Simulation summary

| formula | symmetry | method | energy relative to the R3m structure [meV/atom] |
|---|---|---|---|
| carborundum (SiC) | P6₃/mmc | PET-OMAD-S (machine-learned potential) | -4.59 |